Simulation summary

the surface reaction (CH<sub>3</sub>)<sub>3</sub>CNH<sub>2</sub>_ads → CH<sub>3</sub>C(CH<sub>2</sub>)(CH<sub>3</sub>)NH<sub>2</sub>_ads + H_ads on Rh(111) with 6.0 × 10¹⁴ cm⁻² of preadsorbed Cl (supercell area of 1.01 nm²) was studied in harmonic transition-state theory on rev-vdW-DF2 (remark: this method missed its lab check on clean surfaces' barriers; the barrier may be too high, as the path starts above the reactants' lowest state; may be too fast, as any rise to the separated fragments isn't counted), where its 200 °C forward rate constant, log10(k/s⁻¹) equals 5.7, its 300 °C forward rate constant, log10(k/s⁻¹) equals 6.9 and its 400 °C forward rate constant, log10(k/s⁻¹) equals 7.7.

the aqueous cleavage of the Hf-O bond of Hf(OH)3-OZr(OH)3 (a cluster model of doped or mixed HfO2) by acid hydrolysis with H3O⁺ (3 extra explicit H2O, [etchant] = 1 M, hydrolysis pathway) was studied in LC-ωPBE-D3(BJ)/SMD//B3LYP-D4 (remark: this method missed its lab check; includes the metal's uptake of water; the metal may hold too few waters; forms with a further bridge, which can be much lower, were left out), where its free energy of the pre-reaction complex with respect to the isolated reactants at 25 °C equals -123.9 kJ mol⁻¹ and its transition-state Gibbs energy with respect to the separated reactants (Hf–O scission, 25 °C) equals -58.4 kJ mol⁻¹.

The niobium interstitial in Ta<sub>2</sub>AlC (space group P6<sub>3</sub>/mmc, no. 194) was studied in RPBE on r2SCAN geometries (remark: not checked against measurements; it pushes an atom of Al off its site), where its Nb defect formation energy (reference: elemental bulk Nb) equals 2.72 eV.

A surface O atom (bonded to H and Ti, and to Ti of the adsorbate; 0.3 Å above the adsorbate-free surface's top heavy atom) beside the adsorbed product of the step O-H* + TiI4 → O-TiI3* + HI on (001)-oriented anatase TiO<sub>2</sub> after surface hydroxylation (4.7 × 10¹⁴ terminal OH groups/cm²) (adsorption density 0.78 nm⁻²) was studied in PBEsol ΔSCF on r2SCAN+rVV10 geometries (remark: its lab check passed, but had no case like this; the real surface's full reconstruction is left out; the product may have lower forms), where its O 1s binding energy (referenced to the vacuum level of the adsorbate-free surface, calibrated to one measured line) equals 537.15 eV and its XPS chemical shift of O 1s from the substrate component equals 1.46 eV.